Simulation summary

| Formula | Symmetry | Case | measured | Functional | Remark | Result |
|---|---|---|---|---|---|---|
| CdHgS2 | Cm | - | - | rev-vdW-DF2 | - | CdS–HgS mixing energy (P63mc endmembers as reference) 3.330 meV per atom |
| eta-AuSn4 (010) | Ccce | 11.8 Å thick layer | - | vdW-DF | - | vacuum work function 3.87 eV |
| O6Si2Ti | C2 | - | - | PBEsol | - | highest zone-center phonon frequency of the computed cell 1093 1/cm; SiO2–TiO2 mixing energy (P3221 endmembers as reference) 5.730 meV per atom |
| Ni5Pd (100) | C2/m | 11.3 Å thick layer | - | MACE-MPA-0 (machine-learned potential) | - | E_surf 2.50 J/m2 |
| GeSe6Sn2 | C2/m | 2D sheet, layer count 2 | - | HSE06@PBE | - | ionization potential (IP) 6.25 eV |
| calcite calcium carbonate | R-3c | - | static permittivity 8 (calcite) | PBEsol | - | low-frequency dielectric constant 8.7 |
| BN | P-6m2 | sheet, 1 layer | - | LDA | - | ionization potential (IP) 6.15 eV |
| fcc titanium (111) | - | 14.2 Å thick layer | - | revPBE | - | electronic DOS in a window of about ±0.2 eV centered on the Fermi energy 1.878 states/eV per atom |
| AlO3Ti | R-3 | - | - | optB88-vdW | - | electronic DOS in a window of about ±0.4 eV centered on the Fermi energy 0.339 states/eV per atom; spin polarization near the Fermi level 81.80 %; maximum site-projected spin moment 0.867 μ_B |
| Al4Ni3 (001) | C2/m | 4.6 Å thick layer | - | PBE | - | vacuum work function 4.39 eV |
| Ge3N8Si3 | C2 | Sb_Ge (site 1 of 2), 1-in-6 replacement | - | PBEsol | doubtful: the moment doesn't fit the electron count, so bands are partly filled on this k-mesh | total spin magnetic moment of the cell 0.722 μ_B; maximum site-projected spin moment 0.137 μ_B |
| BaNi2P2 (101) | I4/mmm | 3.8 Å thick layer | - | PBE | - | average nearest-neighbor distance ⟨dNN⟩ 2.363 angstrom; z_max − z_min of the slab's atomic positions 2.492 angstrom; minimum distance between any two atoms 2.168 angstrom |
| Pd5GaAs | P4/mmm | Zn substituting for Ga, 1 in 4 | - | PET-OMAD-S (machine-learned potential) | - | substitutional energy 0.55 eV |
| O4SnTi | I-4m2 | Ta_Sn, 1-in-5 replacement | - | vdW-DF-cx | doubtful: it includes the strain energy of another functional's geometry | substitutional energy -4.26 eV |
| N2WZr (11-20) | P-6m2 | 7.3 Å thick layer | - | r²SCAN | doubtful: it includes the strain energy of another functional's geometry | E_surf 0.93 J/m2 |
| Hf2SSe3 | P-3m1 | As_S, 1-in-6 replacement | - | LDA | doubtful: it includes the strain energy of another functional's geometry | substitutional energy 2.51 eV |